DFT results

| Formula | Space group | System | Method | Remark | ⁵¹V isotropic HFCC [MHz] | ⁵¹V anisotropic hyperfine coupling constant b (A_∥ = A_iso + 2b) [MHz] |
|---|---|---|---|---|---|---|
| 4H-SiC | P63mc | vanadium (V, which isn't a vacancy) on Si's site next to interstitial C, 4H polytype, charge 0, spin 1/2, on the quasi-cubic site of Si, about Cs symmetry, nucleus: V with 5 C at 1.87 to 2.04 Å, part of the defect and with the most spin | PBEsol on HSE06 geometries | transition-metal guests' couplings missed their lab check; the orbital term is left out, and may be large | -48.9 | -43.1 |